Computed values

With r2SCAN+rVV10, we obtain for C7H8OS2 [Pca21, No. 29] a Bader partial charge averaged over C sites of -0.05 e, a Bader partial charge averaged over H sites of 0.07 e, a Bader partial charge averaged over O sites of -1.31 e and a Bader partial charge averaged over S sites of 0.56 e.
With r2SCAN+rVV10, we obtain for CsK2Na3Br6 [C2/m, No. 12] a K quadrupolar coupling constant C_Q (absolute value) of 1.58 MHz and a highest zero-field quadrupole resonance frequency of the K nuclei of 0.803 MHz.
Calculations on GdCdSbO [P4/nmm, No. 129] with r2SCAN shifted to the HSE06 gap yield a calculated blueshift of the absorption onset from the bandgap of 0.72 eV, a direct absorption onset at α = 10 μm⁻¹ of 2.06 eV, an α_dir(589 nm) of 9.6 per μm and an ideal solar cell efficiency for a 0.5 μm thick absorber with direct absorption only of 14.1 %.
Calculations on C17H14N2O [P-1, No. 2] with r2SCAN+rVV10 yield an average volume per atom of 10 Å3/atom.
With HSE06, we obtain for Y2CuInS4 [Cmcm, No. 63] a calculated direct band gap of 1.80 eV and a calculated E_g^SOC of 1.35 eV.
Calculations on NiIrCuSn [F-43m, No. 216] with r2SCAN yield a shortest Ir–Cu distance of 2.64 Å, a shortest Ni–Cu distance of 2.64 Å and a shortest Ni–Sn distance of 2.64 Å.
Calculations on La2NiRh3 [R-3m] with r2SCAN yield a Ni quadrupolar coupling constant C_Q (absolute value) of 9.16 MHz, a highest zero-field quadrupole resonance frequency of the Ni nuclei of 4.58 MHz, a principal EFG component V_zz at the Rh site of -10.6 ×10²¹ V/m² and an asymmetry parameter η of the Rh EFG tensor of 0.40.
With r2SCAN+rVV10, we obtain for Sr6Bi2AsS [P21/c, No. 14] a magnetic moment of 0.1 μB per atom.
Calculations on K2MnTiS4 [Fddd] with r2SCAN+rVV10 yield a Mn quadrupolar coupling constant C_Q (absolute value) of 31.6 MHz, a highest zero-field quadrupole resonance frequency of the Mn nuclei of 9.16 MHz, a principal EFG component V_zz at the Ti site of -2.43 ×10²¹ V/m², an asymmetry parameter η of the Ti EFG tensor of 0.45, a Ti quadrupolar coupling constant C_Q (absolute value) of 14.5 MHz and a highest zero-field quadrupole resonance frequency of the Ti nuclei of 3.05 MHz.
Calculations on Co2NbIn [P4/mmm, No. 123] with r2SCAN yield a magnetic moment of 0.0 μB per atom.
With r2SCAN+rVV10, we obtain for Cs3Pm2TmTe6 [C2/m, No. 12] an effective hole mass parallel to a of 0.39 m_0, a hole effective mass along the b axis of 0.39 m_0 and a hole effective mass m_h* normal to the (001) plane of 2.6 m_0.
With r2SCAN, we obtain for RhPt6Al [P4/mmm, No. 123] a magnetic moment of 0.3 μB per atom.
Calculations on ScMgAl [P63/mmc] with r2SCAN yield an imaginary part of the dielectric constant due to interband transitions at 3 eV of 13 and an imaginary part of the dielectric constant due to interband transitions at 5 eV of 7.3.
With HSE06, we obtain for WAs2 [C2/m] a calculated electronic band gap of 0.0 eV.
With r2SCAN, we obtain for Sr2Ir3O8 [C2/m, No. 12] a pressure coefficient of the band gap dE_g/dP of -5.1 meV/GPa, a calculated bandgap volume deformation potential α_V of 0.63 eV, a calculated direct-gap volume deformation potential a_V of 1.01 eV, a slope of ln(magnetic moment) vs. ln(volume) of 0.67 and a bulk modulus B of 123 GPa.
With r2SCAN, we obtain for V5MoGe2 [P-4m2, No. 115] an imaginary part of the dielectric constant due to interband transitions at 0.5 eV of 68, an imaginary part of the dielectric constant due to interband transitions at 0.75 eV of 56, an imaginary part of the dielectric constant due to interband transitions at 1 eV of 44, an imaginary part of the dielectric constant due to interband transitions at 1.25 eV of 48, an imaginary part of the dielectric constant due to interband transitions at 1.5 eV of 39 and an imaginary part of the dielectric constant due to interband transitions at 2 eV of 33.